{"compound": "cubic MgPd2Sn", "space_group": "Fm-3m, cubic", "method": "DFT (PBEsol)", "remark": "without LO-TO splitting", "highest-frequency Γ mode without LO–TO splitting [1/cm]": 249}
{"compound": "trigonal In2AlP2As", "space_group": "P3m1, trigonal", "system": "ε_biax = -1.5% in the (0001) plane", "method": "PET-MAD-S 1.6 (machine-learned potential)", "strain energy [meV/atom]": 4.877, "average in-plane stress (tensile positive) [GPa]": -2.164}
{"compound": "cubic perovskite CsYbCl3", "method": "M06-SX", "V/N [Å^3/atom]": 30.9}
{"compound": "rhombohedral Mg2Zn3SSe4", "space_group": "R3m, rhombohedral", "system": "ε_biax = +1.6% in the (10-10) plane, all other strains zero", "method": "PBE0", "calculated direct band gap [eV]": 3.107, "strain energy [meV/atom]": 5.040, "average in-plane stress (tensile positive) [GPa]": 2.063}
{"compound": "AlB3P2As2", "space_group": "P3m1", "method": "DFT-LDA", "formation energy per atom [eV/atom]": -0.11}
{"compound": "rhombohedral TlAlPAs", "space_group": "R3m, rhombohedral", "method": "MS1", "formation energy per atom [eV/atom]": -0.20}
{"compound": "Ba3SrTa2O9", "space_group": "P-3m1", "system": "-1.2% biaxial strain in the (10-10) plane", "method": "hybrid DFT (HSE06)", "calculated direct band gap [eV]": 5.099, "strain energy [meV/atom]": 2.553, "average in-plane stress (tensile positive) [GPa]": -2.213}
{"compound": "tetragonal CdHgZn2S4", "space_group": "P-42m, tetragonal", "method": "vdW-DF-cx", "direction-averaged hole mass m_h (harmonic mean) [m_e]": 0.266}